rutile TiO<sub>2</sub>, +2.25% biaxial strain in (001), no Poisson relaxation | DFT (LDA) | strain energy: 14.78 meV/atom | mean in-plane normal stress in the tension-positive convention: 10.20 GPa
FeB-type TiSi in Pnma, +2% [100] uniaxial strain | DFT (r2SCAN) | D(E) averaged from about 0.2 eV below to about 0.2 eV above E<sub>F</sub>: 0.294 states/eV per atom
ZrSe<sub>2</sub> in P-3m1 | r2SCAN+rVV10 | lowest optical-branch frequency at the BZ center (negative for an imaginary mode): 115.5 cm⁻¹
WFe in Cmmm, +2% uniaxial strain along [001] | TPSS | D(E) averaged from about 0.4 eV below to about 0.4 eV above E<sub>F</sub>: 0.736 states/eV per atom | largest atomic spin magnetic moment: 2.023 μB